Formula, Symmetry, System, Method, Remark, Result
orthorhombic CoLuC2, Amm2, "r²SCAN geometry, a < b < c setting", LAK + Boltzmann transport with a constant relaxation time, the same calculation in r2SCAN missed its lab check on Hall coefficients for a constant mean free path; a component's sign depends on the scattering that is assumed; so anisotropic that a polycrystal's value can lie far from the mean, "low-field ordinary Hall constant at 295 K for a field applied along the a direction (positive if hole-like) 6.28 ×10⁻¹⁰ m³/C; 295 K ordinary Hall coeff. (low field, B along b, − for electrons, + for holes) -1.14 ×10⁻¹⁰ m³/C; ordinary Hall coefficient R0 in the low-field limit (T = 295 K, H ∥ c, negative for electrons) -4.31 ×10⁻¹⁰ m³/C; direction-averaged ordinary low-field Hall coefficient RH at 295 K (negative for electrons) 0.275 ×10⁻¹⁰ m³/C"
"Ag_3/H:Si(100)-(2×1), each dimer atom singly H-capped", -, "adsorption only, no surface reaction", r2SCAN+rVV10, this method missed its lab check; the flat form isn't level, energy of the heaped or upright form less the flat-lying form 0.06 eV
monoclinic ZrO2, P21/c, "Re on Zr's site, net spin 2 μB at charge -1 and 1 μB at charge -2, in a metastable form at charge -1", HISS, one charge is never the lowest (negative U); the spin is unsure, configuration-coordinate difference ΔQ between the q = -1 and q = -2 equilibrium geometries 5.38 amu^½ Å; largest atomic displacement between the -1 and -2 charge states 0.37 Å
P on the Co sublattice at the Σ5 (310)[001] symmetric tilt GB of CoSi2 with the fluorite structure, -, solute coverage of one atom per 0.89 nm², DFT-PBEsol, not checked against measurements; the fracture surfaces are metastable, "Rice-Wang change in work of separation per solute atom, solute left in its as-cleaved position (negative if embrittling) -1.44 eV"
a-InGaO (In:Ga = 1:1), -, "O atom (bonded to 2 In and 1 Ga; 3.20 Å from the defect) at an O vacancy holding one H (charge +1; as H on metal; the missing O was bonded to 2 In and 1 Ga; nearest metals In at 1.8 Å, In at 2.0 Å, Ga at 2.8 Å, In at 3.6 Å and Ga at 3.7 Å)", HSE06 on r2SCAN geometries, such values missed their lab check; a learned potential made the glass; includes a lasting rearrangement of the glass, nuclear quadrupole coupling constant C_Q of ¹⁷O 5.53 MHz
Cl at an interstitial site in amorphous In-Zn oxide (In:Zn = 2:1 at. ratio), -, "electron chemical potential at the CBM, ½Cl2 as the reservoir", DD-PBE0, a learned potential made the glass; not checked against measurements, formation energy spread (1σ) over sites at charge -1 0.35 eV
reaction Ni(acac)* → Ni(CH3C(O)CHC(CH2)O)* + H* on Ni/Si-terminated NiSi(010) (axes b < a < c), -, acac: acetylacetonate, optB88-vdW//rev-vdW-DF2, this method puts whole depositions too far uphill, reaction energy with each species adsorbed separately -0.44 eV
gas-phase dissociative ionization e⁻ + P(OMe) → P⁺ + OCH3 + 2 e⁻, -, -, B2GP-PLYP-D3(BJ)//ωB97X-D3(BJ), not checked against measurements, thermodynamic threshold (T = 0 K) 13.62 eV
the gas-phase dissociative ionization e⁻ + IrClBr3 → IrBr3 + Cl⁺ + 2 e⁻, -, -, PBE0-D3(BJ)//ωB97X-D3(BJ), not checked against measurements; a ground state's spin is unsure, thermodynamic threshold (T = 0 K) 15.30 eV
dipolar dissociation (DD) channel e⁻ + GaH2I → I⁻ + [GaH2]⁺ + e⁻ (gas phase), -, -, ωB97M-V//ωB97X-D3(BJ), not checked against measurements, thermodynamic threshold (T = 0 K) 7.23 eV
"InGaZnO4 (amorphous, low density, 5.24 g/cm³)", -, "O atom (bonded to 1 In and 2 Ga; 3.73 Å from the defect) at an O vacancy (charge 0; the missing O was bonded to 1 In and 2 Zn; nearest metals Zn at 1.6 Å, In at 1.8 Å, Zn at 2.1 Å, Zn at 3.8 Å and In at 4.0 Å)", LAK on r2SCAN geometries, such values missed their lab check; a learned potential made the glass, nuclear quadrupole coupling constant C_Q of ¹⁷O 5.57 MHz
ordinary near-interfacial Si-Si bond in atomistic model 3 of SiO2 on a Si(001) substrate, -, "1.6 Å into the Si from interface 1, total charge 0, reaction: Si-Si + H2 → Si-H + H-Si", HISS + transition-state theory with a kT/h prefactor, one path at one site in one model; not checked against measurements, log10(k_rev/s⁻¹) with zero-point energy correction at 125 °C -10.0; log10(k_rev/s⁻¹) with zero-point energy correction at 400 °C -0.4
the reaction Ru(CH3)Cp(CO)2* + O* → Ru(CH3)(CO)2* + cyclo[CH(O)CHCHCHCH]* on Ru(0001), -, -, harmonic transition-state theory on RPBE//rev-vdW-DF2, "only an estimate, as no saddle converged", "log10 of the forward rate constant in site⁻¹ s⁻¹ at 200 °C and unit coverages -5.9; log10 of the forward rate constant in site⁻¹ s⁻¹ at 300 °C and unit coverages -2.5; log10 of the forward rate constant in site⁻¹ s⁻¹ at 400 °C and unit coverages -0.1; common logarithm of the rate constant of the back reaction in s⁻¹ per site, at 300 °C and unit coverages 1.6"
a-BN (sp²), -, "one Ne atom, single-cell bottleneck in a ring containing 7 boron and 7 nitrogen atoms, center-to-nearest-atom distance 1.63 Å in the pristine glass, closest approach 2.33 Å between Ne and N, evaluated at the transition state", r2SCAN+rVV10, the glass is a bond-switching model; bonds of the glass change, Bader atomic charge Q(Ne) -0.06 e; greatest distance moved by any atom of the glass 0.72 Å; host strain energy 0.78 eV
anatase-type TiO2 with a clean exposed (101) plane, -, "ordered monolayer of the amine C4H11N (R-NH2 → RNH2*, R = butyl), 5.17 molecules/nm², 2 per cell", optB88-vdW on rev-vdW-DF2 geometries, this kind of calculation missed its lab check; such changes were mostly too negative, "work function change upon coating (vacuum level shift, no band bending) -2.92 eV"
"dried non-crystalline SiO2 with strained, surface-exposed Si and an areal density of 1.4 free OH per nm²", -, "band of the Si-O stretch of OH bonded to Si (mixed with the motion of the slab's own bonds; one mode per cell) at the reacting site before the step O-H* + HfCl4 → O-HfCl3* + HCl, slab model with a cell area of 1.5 nm²", DFT-PBEsol, "one small patch, and a learned potential made the glass", average length of the stretching bonds 1.630 Å
perovskite CaTiO3 with 1 Ga and 1 Nb both substituting for Ti per 8 formula units, -, "lowest-energy configuration found, zero stress, space group P1, pseudocubic axes a ≤ b ≤ c, single-domain response at 0 K and constant strain", r2SCAN+rVV10 with PBEsol's Born charges and ε∞, "this method missed its lab check; functionals disagree on how polar it is; the cell is polar, so this may be a frozen ferroelectric's response; r2SCAN+rVV10 overestimates undoped CaTiO3's permittivity", lowest principal value of the static dielectric constant κ 104; intermediate principal value of the static permittivity tensor 126; static dielectric constant κ along the highest-permittivity principal axis 352
the reaction TiCl4* + SiH3* → TiCl3* + SiH3Cl* on Si-terminated C54-TiSi2(111), -, -, r2SCAN+rVV10//rev-vdW-DF2, this method puts whole depositions too far uphill; a pose with a barely broken bond is lower, reaction energy with each species adsorbed separately 0.33 eV
one Mo atom on free-standing monolayer 1H-MoS2 with one Mo vacancy, -, -, rev-vdW-DF2 on r2SCAN+rVV10 geometries, the same calculation in r2SCAN+rVV10 missed its lab check, "adsorption energy at the most stable site, relative to the isolated atom (positive = bound) 13.93 eV; energy at the global minimum site vs. adatom on the pristine sheet -12.22 eV"
a free-standing (10-11) film of 2 cation layers cut from hexagonal (P-3m1) La2O3, -, "indexed on a 3.9 × 3.9 × 6.1 Å cell, bare", LDA on r2SCAN+rVV10 geometries, "not checked against measurements; the film left that phase as it relaxed, and what it became depends on the search", "surface excess energy per unit area relative to the parent crystal, averaged over both sides 0.822 J m⁻²; energy relative to the bulk hexagonal (P-3m1) phase 701.5 meV per cation; magnitude of the vacuum potential step across the slab 0.00 eV"
acac(ads) → CH3C(O)CHC(CH2)O(ads) + H(ads) on CoSi(100) with mixed Co/Si termination, -, acac: acetylacetonate, r2SCAN+rVV10//rev-vdW-DF2, the same calculation in rev-vdW-DF2 missed its lab check; the slab's lower magnetic state isn't used, "forward barrier Ea,fwd, referenced to the adsorbed reactant 0.69 eV"
fluorosilicate glass (SiOF) with 7% F (modelled as Si36F8O68), -, "reaction Si-F + H2O → Si-OH + HF of one molecule with one Si-F bond, at one 1.58 Å bond picked as typical, with the attacked Si bonded to F at 1.58, O at 1.60, O at 1.60 and O at 1.63 Å, and the leaving F to 1 Si", r2SCAN on r2SCAN+rVV10 geometries, the same calculation in r2SCAN+rVV10 missed its lab check on reaction energies; the glass is a bond-switching model, "reaction energy ΔE (from the isolated molecule and bare glass, byproduct released as gas, negative if favorable) 0.35 eV"
reaction Rh(acac)(CO)2* + H* → Rh(CO)2* + Hacac* on Si-terminated MnP-type RhSi(011) (axes b < a < c), -, "Hacac: acetylacetone (enol), acac: acetylacetonate", harmonic transition-state theory on optB88-vdW//rev-vdW-DF2, "the same calculation in rev-vdW-DF2 missed its lab check on barriers; only an estimate, as no saddle converged", "log10 of the forward rate constant in site⁻¹ s⁻¹ at 200 °C and unit coverages 5.4; log10 of the forward rate constant in site⁻¹ s⁻¹ at 300 °C and unit coverages 6.8; log10 of the forward rate constant in site⁻¹ s⁻¹ at 400 °C and unit coverages 7.8; common logarithm of the rate constant of the back reaction in s⁻¹ per site, at 300 °C and unit coverages 4.1"
interstitial oxygen in amorphous indium gallium zinc oxide (In:Ga:Zn = 1:4:1), -, "at a site where it rests at charge 0 as a peroxide ion, with O bonded to Ga at 1.89 Å, In at 2.11 Å, and O bonded to Ga at 1.94 Å, Zn at 2.10 Å, Fermi level at the conduction band minimum, against ½O2", DFT-HSE06, "a learned potential made the glass; not checked against measurements, and a related check on crystals missed; a single hole may be bound too weakly; one site in one model", E_f (q = -1) -0.11 eV